Calculations on a neutral Bi-site vacancy (V$_{Bi}$) (site 4 of 4) in Bi4 In1 Sb1 Te9 [P1, #1] (supercell size: 30 atoms, reference: pure elements) with PBE+D3(BJ) yield a formation enthalpy of 2.1 eV.